DFT results

- the gas-phase reaction GaBr3(OH2) → GaBr3 + H2O: CCSD(T)//PBE0-D3(BJ) bond dissociation enthalpy at 298 K 70.3 kJ/mol
- gas-phase reaction Pb(OtBu)2 → Pb(OtBu) + OtBu: r²SCAN-D4//PBE0-D3(BJ) (remark: not checked against measurements) bond dissociation enthalpy at 298 K 263.4 kJ/mol